Compound	System	Method	Remark	Mean bond length ⟨d⟩ between OH and its 3 cation neighbours on the face with positive bound charge [Å]	Average Bader charge qB of OH bridging 3 cations on the positively polarised face [e]
vacuum-separated ZrO2 (101) slab containing 8 cation planes and constructed from the non-centrosymmetric orthorhombic structure (space group Pca2_1)	polarization along c, per 37 Å² cell: 2 H2O on each side, 1 H⁺ removed from the positive side and added to the negative side	r²SCAN+rVV10	not checked against measurements	2.33	-0.72